Calculated properties

r²SCAN run on YbPtIn [P-62m] finished: net magnetic moment μ = 0.0 μ_B/atom
AFQMC on cohesion (with the RPA's size correction) run on Li2BaTe2 [I4/mmm] finished: auxiliary-field QMC cohesive energy E_coh = 3.52 eV/atom, relative correlation contribution to the cohesive energy = 32 %